DFT results

rev-vdW-DF2 with HSE06 band edges predicts that calcium incorporated on the molybdenum sublattice in 2H-molybdenum disulfide (with the pure elements as reservoirs) (remark: not checked against measurements) has a formation energy with Fermi level in mid gap of 2.21 eV and a most stable charge with Fermi level in mid gap of -2 e.

rev-vdW-DF2 with HSE06 band edges predicts that Sb on In's site in InAl7N8 [Cm] (an ordered alloy, with the pure elements as reservoirs) (remark: not checked against measurements) has a formation energy with Fermi level in mid gap of 1.70 eV and a most stable charge with Fermi level in mid gap of 2 e.

rev-vdW-DF2 with HSE06 band edges predicts that indium incorporated on the tungsten sublattice in WO3 (tungsten trioxide) [P2_1/c] (with the pure elements as reservoirs) (remark: not checked against measurements) has a formation energy with Fermi level in mid gap of 7.41 eV and a most stable charge with Fermi level in mid gap of -3 e.

HSE06 predicts that gadolinium incorporated on the zinc sublattice in ZnInGaO4 (indium gallium zinc oxide) [R3m] (with the pure elements as reservoirs) (remark: the guest's 4f shell is frozen; not checked against measurements) has a formation energy with Fermi level in mid gap of -4.93 eV, a most stable charge with Fermi level in mid gap of 1 e and a formation energy with Fermi level at valence band top (charge +1) of -6.45 eV.